1. MgV4S8(0 0 1) surface (space group No. 216), film thickness 9.7 Å: HLE16 largest on-site spin moment 2.286 μB
2. CsSmS2(11-20) surface (space group No. 166), film thickness 4.2 Å: HSE largest on-site spin moment 4.971 μB
3. NbVAu10 (space group C2/m): PBEsol+SOC (remark: not the ground state) largest on-site spin moment 2.232 μB, highest atom-resolved orbital moment mL in absolute value 0.096 μB
4. NiSnO3 (nickel stannate) (space group No. 148), (0001) surface, film thickness 9.2 Å: HSE largest on-site spin moment 1.725 μB
5. Sr2MnAsO6 (space group No. 87): WC largest on-site spin moment 3.441 μB
6. Rb2VF2Cl4 (space group C2/m), (110) surface, 16.8 Å film: LDA+U largest on-site spin moment 1.015 μB
7. RuTlF6(11-20) surface (space group No. 166), film thickness 15.5 Å: HISS largest on-site spin moment 1.971 μB
8. Li5PS4Cl2 (space group No. 38), Bi_{S} center (4-fold site), 25% Bi substitution: r²SCAN largest on-site spin moment 0.524 μB
9. CoIn2(1 0 1) surface (space group No. 140), film thickness 6.3 Å: r²SCAN (remark: doubtful: the cells may differ in a second way, such as a distortion that only some of them made, so their differences needn't come from the stated change) largest on-site spin moment 1.345 μB
10. Ba3MgFe2O9 (space group No. 164): r2SCAN+rVV10 largest on-site spin moment 2.355 μB
11. KFeAgF6 (space group No. 5): r2SCAN+rVV10 largest on-site spin moment 4.066 μB
12. CsGdSe2 (space group No. 166): HSE largest on-site spin moment 6.871 μB
13. Sr2LaNbN4 (space group Pmn21), neutral Nb vacancy, 32-atom cell: r²SCAN (remark: doubtful: differences from other cells or methods may come from unequal k-meshes, smearings or other settings) largest on-site spin moment 1.409 μB
14. Zn2VO4 (space group No. 227): r²SCAN largest on-site spin moment 1.045 μB
15. PdNiF6(11-20) surface (space group No. 148), film thickness 12.3 Å: r2SCAN+rVV10 largest on-site spin moment 1.703 μB
16. VSe2 (vanadium diselenide) (space group No. 64): HSE06+D3(BJ) largest on-site spin moment 1.345 μB
17. H4MnPO5F (space group No. 2): r2SCAN+rVV10 largest on-site spin moment 4.425 μB
18. Mg2NiO3(11-20) surface (space group No. 164), film thickness 4.5 Å: HSE (remark: doubtful: the run may have ended in a false, metastable or unconverged electronic or spin state) largest on-site spin moment 1.332 μB
19. Tl2MnCl6 (space group No. 225): GGA-PBEsol largest on-site spin moment 2.777 μB, magnetocrystalline anisotropy energy (positive for an easy axis) 0.000 meV/atom, MCA energy density (+ easy axis, − easy plane) 0.000 MJ/m³, atomic orbital magnetic moment (most magnetic element) 0.001 μB
20. Rb2CrH5 (space group No. 123): vdW-DF2 (remark: not the ground state) largest on-site spin moment 2.875 μB
21. AlVNb2O8 (space group No. 8): WC largest on-site spin moment 1.657 μB
22. FePO4 (space group P-1), neutral Fe vacancy, 36-atom cell: r2SCAN+rVV10 (remark: doubtful) largest on-site spin moment 3.954 μB
23. TaWV2S8 (space group Pmm2), neutral Ta-on-V antisite (site 2 of 2), 24-atom cell: HSE largest on-site spin moment 1.502 μB
24. KGeVCl6(11-20) surface (space group No. 149), film thickness 9.8 Å: r2SCAN+rVV10 (remark: doubtful: the result may have an error that comes from the set-up or the analysis) largest on-site spin moment 1.821 μB
25. EuOF (space group R-3m), (0001) surface, 12.8 Å film: r²SCAN largest on-site spin moment 5.915 μB
26. Ba2F2BrI (space group No. 99), S_{Br} center, substituted fraction x = 1/4: HSE (remark: doubtful: two programs disagree under PBEsol) largest on-site spin moment 0.858 μB
27. MnBiSe2Br (space group Pnma): HSE (remark: not the ground state) largest on-site spin moment 4.641 μB
28. K2NaCrF6 (space group Fm-3m), (110) surface, 11.7 Å film: LDA largest on-site spin moment 2.685 μB
29. TiAu2Cu(1 1 0) surface (space group No. 123), film thickness 4.2 Å: BEEF-vdW (remark: doubtful) largest on-site spin moment 0.876 μB
30. BaSr2CrF8 (space group P-1): LDA+U largest on-site spin moment 3.781 μB
31. KMnSbI6(11-20) surface (space group No. 149), film thickness 7.6 Å: GGA-PBEsol (remark: doubtful: the result may have an error that comes from the set-up or the analysis) largest on-site spin moment 4.309 μB
32. Sr2CuFeO3S(1 0 0) surface (space group No. 129), film thickness 7.7 Å: HSE largest on-site spin moment 4.048 μB